Crystal  Method  Remark  Result
a-Ca4Al  DFT (r2SCAN)  a learned potential made the glass; this method failed its lab check  total thermal conductivity at 300 K 6.37 W/(m K); thermal conductivity (electronic, 300 K) 5.95 W/(m K); κ_ph at 300 K 0.42 W/(m K)
melt-quenched amorphous Hf–Al–O–N (27.9 at.% Hf, 7.4 at.% Al, 60.1 at.% O and 4.5 at.% N)  r2SCAN+rVV10  a learned potential made the glass; this method failed its lab check; its conductivities tend to be low  600 K thermal conductivity by the Allen-Feldman (AF) method 1.01 W/(m K)
melt-quenched amorphous Si–P–O (26.2 at.% Si, 6.1 at.% P and 67.7 at.% O)  r2SCAN+rVV10  a learned potential made the glass  minimum thermal conductivity at 300 K (Cahill-Pohl model) 1.0 W/(m K); high-temperature k_min from the Cahill model 1.1 W/(m K); longitudinal sound velocity v_l 5.59 km/s; v_T 3.34 km/s
non-crystalline silicon-antimony-tellurium (13 at.% Si, 51 at.% Sb and 36 at.% Te)  r2SCAN+rVV10  a learned potential made the glass; this method failed its lab check; its conductivities tend to be low  κ_AF at 300 K 0.140 W/(m K); thermal diffusivity α at 300 K 0.118 mm²/s
melt-quenched amorphous Si–Al–B–Ba–O–N (23.7 at.% Si, 9.6 at.% Al, 5 at.% B, 3.3 at.% Ba, 30.4 at.% O and 28.1 at.% N)  r2SCAN+rVV10  a learned potential made the glass  harmonic lattice specific heat C_V at 100 K 0.204 J g⁻¹ K⁻¹; harmonic lattice specific heat C_V at 150 K 0.335 J g⁻¹ K⁻¹; harmonic lattice specific heat C_V at 200 K 0.452 J g⁻¹ K⁻¹; harmonic lattice specific heat C_V at 250 K 0.552 J g⁻¹ K⁻¹; harmonic lattice specific heat C_V at 300 K 0.636 J g⁻¹ K⁻¹; harmonic lattice specific heat C_V at 400 K 0.762 J g⁻¹ K⁻¹
amorphous Al50Hf50 oxynitride with 18% N  r2SCAN+rVV10  a learned potential made the glass; this method failed its lab check; its conductivities tend to be low  100 K thermal conductivity by the Allen-Feldman (AF) method 0.359 W/(m K); 150 K thermal conductivity by the Allen-Feldman (AF) method 0.525 W/(m K); 200 K thermal conductivity by the Allen-Feldman (AF) method 0.659 W/(m K); 250 K thermal conductivity by the Allen-Feldman (AF) method 0.762 W/(m K); 400 K thermal conductivity by the Allen-Feldman (AF) method 0.938 W/(m K); 500 K thermal conductivity by the Allen-Feldman (AF) method 0.996 W/(m K)
melt-quenched amorphous Si–Ca–Y–O (21.4 at.% Si, 12.2 at.% Ca, 4.6 at.% Y and 61.8 at.% O)  r2SCAN+rVV10  a learned potential made the glass  average BEC of Ca 2.38 e; average BEC of O -1.82 e; average BEC of Si 3.11 e; average BEC of Y 3.59 e
amorphous Ge21Te50Se29  r2SCAN+rVV10  a learned potential made the glass; this method failed its lab check; its conductivities tend to be low  600 K thermal conductivity by the Allen-Feldman (AF) method 0.127 W/(m K)